First-principles data

formula & space group & system & method & remark & result \\
\hline
amorphous In-Zn oxide (In:Zn = 2:1) & - & O atom (neighbours In at 2.12 Å (which has 5 O), In at 2.16 Å (6 O), In at 2.18 Å (5 O), In at 2.24 Å (5 O)), defect-free, quenched sample 2 & HSE06 ΔSCF on r2SCAN geometries & not checked against measurements; a learned potential made the glass & O 1s binding energy relative to the average for oxygen in the defect-free film 0.26 eV \\
gas-phase dissociative electron attachment e⁻ + Ru(allyl)2(cod) → Ru(allyl)(cod) + allyl⁻ & - & cod: 1,5-cyclooctadiene & ωB97M-V//ωB97X-D3(BJ) & not checked against measurements & thermochemical threshold Eth(0 K) 1.97 eV \\
N on As's site in free-standing monolayer arsenene (buckled honeycomb) & - & - & rev-vdW-DF2 & not checked against measurements & uncharged-defect formation energy (μ from N2 gas and solid As) 1.58 eV; formation energy when neutral (with As from the monolayer itself and the rest from the elements) 1.71 eV \\
gaseous GeMe3(O2CH) & - & name: (formato)trimethylgermane & ωB97X-D3(BJ) & - & net atomic charge of germanium in the Hirshfeld scheme 0.48 e; Hirshfeld charge on each CH3 ligand -0.06 e; Hirshfeld charge on the formato ligand -0.29 e \\
zirconium nitride (ZrN) & #225 & dissolved Al, chemical potentials bounded by the elemental phases or spontaneous vacancy formation, competing compounds not considered & optB86b-vdW on r2SCAN geometries & the same calculation in r2SCAN missed its lab check & Q (V_Zr mechanism, equilibrium, Zr-rich, from the most stable site) 6.63 eV; Q (V_N mechanism, equilibrium, Zr-rich, from the most stable site) 4.83 eV; Q (V_Zr mechanism, equilibrium, N-rich, from the most stable site) 3.81 eV; Q (V_N mechanism, equilibrium, N-rich, from the most stable site) 13.29 eV \\
Al/Sc-terminated Al3Sc(111) with adsorbed C2H2 & - & - & rev-vdW-DF2 & this method missed its lab check on binding energies & Gibbs free energy change on adsorption (harmonic) at 200 °C and 10 Pa -1.12 eV; Gibbs free energy change on adsorption (harmonic) at 300 °C and 10 Pa -0.86 eV; Gibbs free energy change on adsorption (harmonic) at 400 °C and 10 Pa -0.61 eV \\
a-SiO2 with a surface OH coverage of 4.1 per nm² & - & butylamine adsorbed, A = 1.45 nm² per cell & transition-state theory on rev-vdW-DF2//r2SCAN+rVV10 & not checked against measurements; one patch of a glass that a learned potential made; the slab has a lower form & kB T² d ln k_des/dT for molecular desorption at 250 °C 1.23 eV; log10 of the rate coefficient for molecular desorption in s⁻¹ at 150 °C 3.6; log10 of the rate coefficient for molecular desorption in s⁻¹ at 250 °C 6.5; log10 of the rate coefficient for molecular desorption in s⁻¹ at 350 °C 8.3; log10 of the rate coefficient for molecular desorption in s⁻¹ at 450 °C 9.7 \\
initially bare NiAl(110), after adsorbing 17.3 F per nm² & - & 0.92 nm² cell & r2SCAN+rVV10 & a rebuilt layer, which a real surface needn't reach & pre-modification mean Bader charge, lifted surface Al bonded to 4 added F 1.51 e; ⟨q_Bader⟩ after modification, lifted surface Al bonded to 4 added F 2.42 e; mean interatomic distance r(Al–Ni) in the unmodified structure for back bonds that remain intact when surface Al binds 4 added F and is lifted 2.482 Å; average length of the intact Al–Ni back bonds after surface modification (lifted surface Al bonded to 4 added F) 2.432 Å \\
β-silicon nitride & #176 & O at the N position complexed with Ge at the Si position, charge 0, spin 1/2, on the N site with 3 Si at a mean 1.73 Å, about Cs symmetry, nucleus: N with 3 Si at 1.75 to 1.76 Å, 2.55 Å from the atom with the most spin & r2SCAN on HSE06 geometries & this charge is never the stable one; in a test radical the isotropic part was over 25% off the all-electron value & isotropic ¹⁴N hfcc 8.61 MHz; ¹⁴N anisotropic hyperfine constant b (A∥ = a + 2b) 3.74 MHz \\
(0001)-oriented wurtzite GaN between shorted (111)-oriented nickel electrodes & - & 8 cation planes thick, fcc Ni strained to fit the film, abrupt single-domain model, at the interface that the polarization points away from & r2SCAN+rVV10 & not checked against measurements & distance along the interface normal from the film's last cations to the 1st electrode layer 2.49 Å; interface-plane rumpling on the electrode side 0.07 Å; Bader charge per unit area of the electrode half nearer the interface 3.52 e/nm²; mean magnetic moment in the electrode's first plane 0.78 μB; Bader atomic charge averaged over the film's outermost N atoms -1.50 e; height of the film's outermost N atom relative to its last cation plane 0.71 Å \\
SiGe (space group F-43m) doped with 3.7×10²⁰ cm⁻³ Bi occupying 1.56% of the Si sublattice & - & ordered alloy, neutral dopants in a periodic supercell, undoped r2SCAN lattice parameters, without SOC & LAK on r2SCAN geometries & the same calculation in HSE06 missed its lab check & calculated change in Eg on adding as many electrons to the undoped host in jellium -0.001 eV; optical mass m_opt with the donors replaced by host atoms and jellium at the same free-electron count 0.338 mₑ; unscreened plasma frequency of the undoped host with the same number of electrons in a jellium background 1.22 eV \\
zinc-blende gallium phosphide & #216 & Cr at the Ga position & DD-RSH-CAM & a charge may not be stable; this method missed its lab check & upper limit of the stable charge-state range 1 e; lowest stable charge state -2 e \\